Crystal	Case	Theory	Remark	Result
ZrO2:Gd (Pca2₁, 6.25% cation-site substitution, 1.56% of O sites vacant for charge balance)	(001) film, -1% biaxial strain, one Zr30Gd2O63 SQS	PBEsol	not checked against measurements	cell parameter a 5.210 Å; cell parameter b 5.026 Å; c-axis lattice constant 5.147 Å
non-crystalline SiO2 with 4.1 surface OH groups per square nanometer	bis(ethylcyclopentadienyl)ruthenium adsorbed on a full inhibitor layer of benzotriazole (bound by benzotriazole + OH* → C6H4N3* + H2O; 2.1 per nm²), at a gas pressure of 10 Pa, in a 1.45 nm² simulation cell	transition-state theory on r2SCAN+rVV10	not checked against measurements; one patch of a glass that a learned potential made; the slab has a lower form; with estimated vibrations	log10 of the equilibrium fractional coverage of the molecular (non-dissociated) precursor state at 250 °C, ignoring its reactions -5.1
clean Si–Co–Si-terminated CoSi2(111)	etch step CCl4(g) → CCl3 (near the surface, with no covalent bond to it) + Cl (on 1 Co and 1 Si) (CCl4 breaking its C-Cl bond), 1.10 nm² surface cell	RPBE//r2SCAN+rVV10	not checked against measurements; the path was followed in a higher electronic state	reaction energy referenced to the separated reactants 0.07 eV
w-GaN:B with B at 2.08% of cation sites	stress-free, single Ga47BN48 special quasirandom structure, collective polarization reversal through the hexagonal-BN-like intermediate	PBEsol	the same calculation in r2SCAN+rVV10 missed its lab check; real films switch at far lower fields	theoretical intrinsic coercivity from the steepest slope of the polarization-reversal path, forward 36.3 MV/cm; intrinsic switching field from the maximum slope of the energy path, backward 36.2 MV/cm